Simulation summary

Sn₆GaIn₈(0001) (space group No. 148), t_film = 12.7 Å; DFT-PBEsol; density of states within about 0.2 eV of the Fermi level: 0.497 states/eV per atom
CuNi3Al6 (space group Amm2); MACE-MPA-0 (machine-learned potential); highest zone-centre vibration of the computed cell: 376.1 cm⁻¹
AlCu₇Y₂ (space group No. 115), V_Cu⁰ (site 2 of 5), pure-element reservoirs, 40-atom supercell; MACE-MPA-0 (machine-learned potential); formation energy: 0.89 eV
CuLa₃N₃ (space group No. 123), V_N⁰ (next to 1 Cu), pure-element reservoirs, 28-atom supercell; DFT (r2SCAN); formation energy: 3.03 eV
Rb₃KTe₂Br₈I₄ (space group No. 6); MN15 (remark: doubtful: it includes the strain energy of another functional's geometry); energy of mixing from K2TeBr4I2 and Rb2TeBr4I2 in the C2/m structure: 1.952 meV/atom
AuMg₂Sr (space group No. 63); DFT (r2SCAN); lattice constant a: 4.421 Å; lattice constant b: 11.34 Å; lattice constant c: 8.375 Å
Bi₂NiO₆ (space group No. 58), V_O⁰ (site 1 of 2), pure-element reservoirs, 36-atom supercell; DFT-PBEsol; formation energy: 1.21 eV
MgAs₄ (space group No. 14); DFT (r2SCAN); onset of strong absorption (10 per μm): 1.867 eV; reflectance at 589 nm: 38.59 %; refractive index at 589 nm: 4.150; extinction coefficient at 589 nm: 0.715; refractive index at 193 nm: 1.524; extinction coefficient at 193 nm: 2.471
ZrCr6Ge6 (space group P6/mmm), neutral C interstitial, 39-atom cell, from the pure elements; hybrid DFT (HSE06) (remark: doubtful: it includes the strain energy of another functional's geometry); formation energy: 2.79 eV
mercury(II) selenide (space group No. 136), Li_Hg, 1-in-16 replacement; MS1 (remark: doubtful: it includes the strain energy of another functional's geometry); substitution energy: -1.03 eV
Al₄Ga₂P₃Sb₃ (space group No. 6), Cuᵢ⁰, pure-element reservoirs, 48-atom supercell; hybrid DFT (HSE06) (remark: doubtful: it includes the strain energy of another functional's geometry); formation energy: 1.78 eV
Ni₇Pt₂FeMn₂ (space group No. 65), Ni_Mn⁰, pure-element reservoirs, 24-atom supercell; DFT (r2SCAN); formation energy: 1.31 eV
CrLiSe₂(112̄0) (space group No. 166), t_film = 11.0 Å; PBEsol+U+SOC (remark: doubtful: it includes the strain energy of another functional's geometry); surface energy: 0.84 J/m2
MoNbS₂Se₂, 2D sheet; r2SCAN+SOC (remark: doubtful); work function: 5.70 eV
Mo₃WSSe₇ (space group No. 6), Fe_Mo (site 1 of 3), 1-in-12 replacement; r2SCAN+rVV10; net spin moment of the cell: 2 μB; largest spin moment on one atom: 1.932 μB
ZnCu₂Sr₂(100) (space group No. 71), t_film = 8.5 Å; r2SCAN+SOC; work function: 2.57 eV
Bi₂O₂BrI, I_Br⁰ in a sheet, 24 atoms per supercell; hybrid DFT (HSE06); calculated widest gap near the Fermi level: 2.303 eV; calculated gap between filled and empty levels: 2.303 eV
Cu₂Pd₅Sb(100) (space group No. 139), t_film = 8.1 Å; DFT-PBEsol; work function: 4.88 eV
Zr2InGa2 (space group P4/mbm), neutral Zr vacancy, 30-atom cell; DFT (r2SCAN); mean outward shift of the defect site's first shell of neighbours: -0.066 Å; largest shift of a host atom: 0.106 Å
stannic sulfide (space group No. 137); rVV10; elastic constant C44: 12.76 GPa; Poisson's ratio (Hill average): 0.305
ZnFr₂Te₂ (space group No. 15), Bi_Te, 1-in-12 replacement; hybrid DFT (HSE06); calculated gap between filled and empty levels: 1.020 eV; net spin moment of the cell: 1 μB; largest spin moment on one atom: 0.348 μB
Al₂Mo₃Ti₃ (space group No. 155); EAM (force field); lowest optical phonon at the zone centre (negative if imaginary): 125.2 cm⁻¹
ZnCdSi₂As₄ (space group No. 82); DFT-PBEsol; mean electron effective mass: 0.06 m_e
Al₃GaN₃P (space group No. 8); LAK; calculated widest gap near the Fermi level: 0.966 eV; calculated gap between filled and empty levels: 0.966 eV